## In<sub>8</sub>GaSn<sub>6</sub> (R-3, rhombohedral)
DFT (r2SCAN) results
CIELAB lightness L*: 93
colour parameter a*: 0.00
CIE b*: 0.00
chroma (C*<sub>ab</sub>): 0.00